With DFT-r2SCAN, we obtain for Cl substituting for Br in YbOBr (space group P4/nmm) (1 in 8) (remark: doubtful: it includes the strain energy of another functional's geometry) a substitution energy of -0.29 eV.

With DFT-r2SCAN, we obtain for As substituting for Se in Pb2SnS2Se (space group P-3m1) (1 in 4) a lattice constant a of 4.199 Å, a lattice constant c of 10.39 Å, a mean distance from the doped site to its 6 nearest neighbours of 2.972 Å and a change in volume per atom of -1.605 %.

Calculations on rhombohedral Be1 S3 Se1 Zn3 (space group R3m, No. 160) with OFR2 yield a volume of 18.7 Å³ per atom.

With vdW-DF2, we obtain for Y2Co3Ge (space group P63/mmc) a density of states within about 0.4 eV of the Fermi level of 1.172 states/eV per atom.

Calculations on CrCo7 (space group Fm-3m) with AM05 (remark: doubtful) yield a density of states within about 0.4 eV of the Fermi level of 1.285 states/eV per atom, a spin polarisation near the Fermi level of -56.34 % and a largest spin moment on one atom of 2.081 μB.

Calculations on a (010)-oriented surface of monoclinic Rb2 Se4 Sn2 Sr1 (space group C2/m, No. 12) (4.2 Å thick film) with DFT-HSE06 yield a computed band gap of 1.78 eV.

Calculations on the (11-20) surface of BaOsF6 (space group R-3) (11.2 Å film) with DFT-HSE06 yield an electron affinity of 4.78 eV.

Calculations on a v_{Hf}^{0} center (next to 12 Al and 4 Hf) in rhombohedral Al8 Hf3 Nb1 (space group R3m, No. 160) (48-atom supercell, referenced to the pure elements) with DFT-PBEsol yield a defect formation energy of 3.04 eV.